Calculated properties

Within rev-vdW-DF2, the reaction CH3CNHCH* → CH3CNCH* + H* on Co/Si-terminated CoSi2(110) is found to have a length of the breaking N-H bond in the transition state of 1.50 Å, an absolute value of the transition-state imaginary frequency, frozen slab of 1208 cm^-1, a net QTAIM charge on the adsorbate in the transition state of -1.67 e and a change in forward activation energy on including zero-point energy of -0.27 eV.

a slab model of the monoclinic Hf0.5Zr0.5O2 (101) surface (P21/c, free-standing, 8 cation layers) (hafnium and zirconium occupying alternate planes, 3 H2O added to each face of the 41 Å² cell) was studied in r2SCAN+rVV10 (remark: not checked against measurements), where its ⟨q_Bader⟩ of cations in cation layer 1 (surface layer = 1, average of both faces) equals 2.66 e, its ⟨q_Bader⟩ of cations in cation layer 2 (surface layer = 1, average of both faces) equals 2.67 e, its ⟨q_Bader⟩ of cations in cation layer 3 (surface layer = 1, average of both faces) equals 2.66 e and its ⟨q_Bader⟩ of cations in cation layer 4 (surface layer = 1, average of both faces) equals 2.67 e.

Within rev-vdW-DF2, an antiparallel bilayer of WGe2N4 in AbBcBbA CbBaBbC stacking (sites lettered from the bottom, anions in capitals) (remark: not checked against measurements) is found to have an energy of the valence band top measured from the vacuum level above of -5.473 eV and a conduction-band minimum (CBM) measured from the upper-surface vacuum level of -4.242 eV.

AlAs:S (F-43m, N_S = 3.4×10²⁰ cm⁻³, 1.56% of As sites) (neutral dopants arranged periodically, fixed undoped r2SCAN cell, without spin-orbit interaction) was studied in LAK on r2SCAN geometries (remark: not checked against measurements), where its dopant-induced shift of the lowest CBM sublevel equals -0.072 eV, its unfolded spectral weight of the lowest component of the split conduction band minimum equals 31 %, its dopant-induced shift of the second-lowest CBM sublevel equals -0.011 eV and its unfolding weight of the second CBM sublevel in order of increasing energy equals 66 %.